HfO2 in Pca21, Sc on Hf's site next to Ti on Hf's site, charge 0, spin 1/2, about C1 symmetry, nucleus: O with 3 Hf at 2.13 to 2.21 Å and 1 Ti at 2.28 Å, 2.61 Å from the atom with the most spin / r²SCAN on HSE06 geometries (remark: a lower, rearranged state exists; the electron may be partly the host's own) / quadrupole coupling eQVzz/h of ¹⁷O: -2.46 MHz / net spin on the atom (in its Voronoi cell): 0.040 electrons